At the a mean-field microkinetic model on rev-vdW-DF2 (worse than guessing on published processes) level, thermal ALD of rhodium on Rh(111) with RhF6 as the precursor, followed by CH3CH2I and then H2 (doses: 10 Pa for 2 s then 100 Pa for 10 s then 100 Pa for 10 s, with 5 s purges) (remark: this model missed its lab check; saturation is unsure, as dense layers rebuild the surface; by-products leave only because the model's crowding weakens their binding; self-limited growth; the outcome rests on a by-product's vapour pressure, which is very unsure) shows a net Rh deposition per ALD cycle at 100 °C of 3.8 atoms/nm². At the a mean-field microkinetic model on r2SCAN+rVV10//rev-vdW-DF2 (worse than guessing on published processes) level, thermal ALD of RhSi on Si-terminated MnP-type RhSi(011) (axes b < a < c) from Rh(Me-amd)(CO)2, then SiH3N(CH3)2 (doses: 10 Pa for 2 s then 100 Pa for 10 s, with 5 s purges, Me-amd: N,N'-dimethylacetamidinate) (remark: this model missed its lab check; growth from the precursor alone may be false; the precursor already loosens a ligand as it lands; the model has no sink for the precursor's carbon, so any that stays limits growth; unlimited, CVD-like growth from an endless supply of gas, with solid C favoured) shows a net Rh deposition per ALD cycle at 300 °C of 26 atoms/nm², a net Si deposition per ALD cycle at 300 °C of 34 atoms/nm², a net Rh deposition per ALD cycle at 400 °C of 1600 atoms/nm² and a net Si deposition per ALD cycle at 400 °C of 2100 atoms/nm².